DFT results

WRu$_2$Ga (space group No. 225) was studied in PET-OMAD-S (machine-learned potential) (remark: without LO-TO splitting), where its highest-frequency Γ mode without LO–TO splitting equals 207 cm^-1. BaFe$_2$PAs (space group No. 107) (-1.5% uniaxial strain along [100]) was studied in DFT (r2SCAN) (remark: without LO-TO splitting), where its highest-frequency Γ mode without LO–TO splitting equals 427 cm^-1. Within DFT (PBEsol), MgCdZn$_3$Se$_5$ (space group No. 160) (remark: without LO-TO splitting) is found to have a highest-frequency Γ mode without LO–TO splitting of 317 cm^-1. Na$_2$ScO$_6$Br (space group No. 148) was studied in hybrid DFT (HSE06) (remark: without LO-TO splitting), where its highest-frequency Γ mode without LO–TO splitting equals 812 cm^-1. Within PET-OMAD-S (machine-learned potential), Na2MgZnAs2 (space group P-4m2) (remark: without LO-TO splitting) is found to have a highest-frequency Γ mode without LO–TO splitting of 303 cm^-1. Within DFT (r2SCAN), KNaNb$_2$O$_6$ (space group No. 6) (remark: without LO-TO splitting) is found to have a highest-frequency Γ mode without LO–TO splitting of 862 cm^-1. WPt$_2$Cu (space group No. 123) was studied in hybrid DFT (HSE06) (remark: without LO-TO splitting), where its highest-frequency Γ mode without LO–TO splitting equals 213 cm^-1. Within PET-OMat-S (machine-learned potential), Ir$_2$Si$_3$ (space group No. 194) (remark: without LO-TO splitting) is found to have a highest-frequency Γ mode without LO–TO splitting of 367 cm^-1.